Simulation summary

Sr2Ca2Sn3GeN4 (space group Pm) by hybrid DFT (HSE06) => theoretical electronic band gap 0.00 eV
CsRbAgAs (space group P21/m), on the lattice of CsRbAgSb by revM11 => theoretical direct band gap 4.933 eV
ordered Ta0.5Nb0.5Pd2 (space group Cmmm) by HSEsol => density of electronic states g(E) within roughly 0.2 eV on either side of the Fermi level 0.343 states/eV per atom
Al6 Fe1 Ga2 (space group P-62m) by hybrid DFT (HSE06) => elastic stiffness constant C13 62.37 GPa, elastic stiffness constant C33 103.8 GPa, elastic stiffness constant C44 41.78 GPa, maximum atom-resolved spin moment 1.348 μ_B, polycrystalline Poisson's ratio ν (Hill average) 0.311, longitudinal wave velocity of the polycrystalline aggregate 5.587 km s⁻¹
Cr3Pt4Cu (space group P4/mmm) by PBEsol+DMFT (remark: not the ground state) => largest lasting magnetic moment of any d shell in the paramagnetic regime 1.843 μ_B, highest instantaneous on-site magnetic moment of the d electrons 2.713 μ_B, effective mass enhancement 2.640
Ca1 O3 Ti1 (space group P4mm) by DFT (LDA) (remark: doubtful) => orientationally averaged effective hole mass (harmonic average) 1.465 mₑ
Hf1 S2 Se2 Sn1 (space group P-3m1) by rev-vdW-DF2 (remark: doubtful: the gap is so narrow that the bands may be crossed or inverted) => theoretical direct band gap 0.927 eV
B-type Sc2O3 (space group C2/m), at p = 6 GPa by HSE12s => theoretical electronic band gap 5.68 eV [lab value: Sc2O3 (Ia-3) at ambient pressure: band gap = 5.7 eV]
Y2Si2O7 (space group P21/m), -2% biaxial strain in the (001) plane by DFT (r2SCAN) => CBM effective mass 0.50 mₑ
Cr1 Li1 Se2 (space group R-3m) by HSE03 => theoretical electronic band gap 1.15 eV
CuAg5As2S8 (space group C2), at 1 GPa by hybrid DFT (HSE06) => theoretical direct band gap 1.649 eV
Mo2Fe3Co (space group P63/mmc) by DFT (PBEsol) => theoretical density 9.877 g/cm³, mean nearest-neighbour distance 2.418 Å, cell length a 4.604 Å, lattice parameter c 7.665 Å, mean distance between the molybdenum site and the 16 closest atoms 2.745 Å
ordered Cs0.25K0.25Na0.5HgP (space group I4mm) by PET-OMAD-S (machine-learned potential) => volume 26.2 Å3/atom
C8H7BrO2 (space group P-1), at p = 6 GPa by GAM => theoretical electronic band gap 1.96 eV
O1 V1 Zr3 (space group Cmcm), ferromagnetic configuration by hybrid DFT (HSE06) => maximum atom-resolved spin moment 2.275 μ_B
ordered Ta0.5Nb0.5W0.5Mo0.5 (space group F-43m) by SevenNet-l3i5 (machine-learned potential) => longitudinal wave velocity of the polycrystalline aggregate 4.656 km s⁻¹, transverse elastic wave velocity in the polycrystal 1.822 km s⁻¹, Debye temperature from elastic constants 238.9 K
Ir12Co2Ru (space group I4/m) by DFT (r2SCAN) => net spin moment 0.31 μB per atom
Ag4 Bi1 Ni4 (space group I4/mmm) by PET-OMat-S (machine-learned potential) => volume 15.7 Å3/atom
Au4 Cu3 (space group I4/mmm) by PET-MAD-S 1.6 (machine-learned potential) (remark: doubtful: it relaxed to a cell whose proportions differ from the given one's by over 8%) => volume 15.1 Å3/atom
W3Co2Al3 (space group P-62m), -2.4% biaxial strain in the (11-20) plane by DFT (r2SCAN) => volume 14.1 Å3/atom
Ca1 K2 Mn1 O8 V2 (space group P-3m1) by PET-OMat-S (machine-learned potential) (remark: without LO-TO splitting) => highest optical phonon frequency at Γ 943 1/cm
S2 Sn3 Te4 (space group P3m1) by LAK => density of electronic states g(E) within roughly 0.2 eV on either side of the Fermi level 0.168 states/eV per atom
Cd2Mg3S3Se2 (space group Imm2), -1.6% biaxial strain in the (010) plane by DFT (PBEsol) => CBM effective mass 0.18 mₑ
WCo (space group Pm-3m) by DFT (r2SCAN) (remark: not the ground state) => net spin moment 1.18 μB per atom